DFT results

r2SCAN run on YInAlGaO6 in R3, No. 146, +0.5% biaxial strain in the (0001) plane finished: strain normal to the (0001) plane = -0.410 %